When monoclinic Mo2W2S2Te5Se in #8 is calculated with vdW-DF-C09 (remark: doubtful: it includes the strain energy of another functional's geometry), the energy of mixing ΔE_mix (reference states: WMoSSe3 and WMoSTe3, both in space group Pm) is 2.205 meV atom⁻¹.